With r2SCAN, we obtain for a (010) slab of FeSiTi (space group Pnma) (t_film = 5.8 Å) a work function of 4.64 eV.

With rev-vdW-DF2, we obtain for a (110) surface slab of Ca₂YZn₃ (around 8 Å in thickness) a work function of 3.45 eV.

With PBEsol, we obtain for a (101̄0) slab of stage-1 C₆Li (t_film = 11.2 Å) a work function of 5.56 eV.

With HSEsol, we obtain for a (100) slab of AuP₄Sn₅ (space group I4/mmm) (t_film = 5.9 Å) (remark: doubtful: the cells may differ in a second way, such as a distortion that only some of them made, so their differences needn't come from the stated change) a work function of 4.69 eV.

Calculations on a (110) surface slab of CuHfPd (approximately 7 Å thick, with Mn on the outermost Cu sites) with HSE06 yield a work function of 4.47 eV.

With PBEsol, we obtain for a (112̄0) slab of C₂Sb₂Ti₃V (space group P3m1) (t_film = 4.8 Å) a work function of 4.15 eV.

Calculations on a (010) slab of AsBiRu (space group P2₁/c) (t_film = 9.7 Å) with HSE06 yield a work function of 4.46 eV.

With LDA, we obtain for a (110) slab of FeInSc₂ (space group P4/mmm) (t_film = 9.0 Å) (remark: doubtful) a work function of 4.17 eV.

With optB86b-vdW, we obtain for Pb substituting for Sb (site 4 of 6) in a sheet of Sb2SSeTe (1 in 18) (remark: doubtful: the cells may differ in a second way, such as a distortion that only some of them made, so their differences needn't come from the stated change) a work function of 5.75 eV.

With vdW-DF3-opt2, we obtain for a sheet of GeSeTe (space group C2/m) (1 layer) (remark: doubtful) a work function of 4.96 eV.

With HSE06, we obtain for the (110) surface of Pt5Ag (space group P4/mmm) (7.8 Å film) a work function of 5.36 eV.

With r2SCAN+rVV10, we obtain for a (100) slab of AlCaGa₂Mg (space group I4̄m2) (t_film = 10.6 Å) a work function of 4.02 eV.

Calculations on the (101) surface of Zr4VN4 (space group I4/m) (7.6 Å film) with r2SCAN yield a work function of 3.23 eV.

Calculations on a (100) slab of BaGePRh₂ (space group I4mm) (t_film = 6.0 Å) with HSE06 yield a work function of 3.34 eV.

With PBEsol, we obtain for a (100) slab of RhTi₇ (space group Immm) (t_film = 7.7 Å) a work function of 3.53 eV.

Calculations on a (110) slab of Ir₃Ti₂V (space group P4/mmm) (t_film = 8.0 Å) with BEEF-vdW yield a work function of 4.53 eV.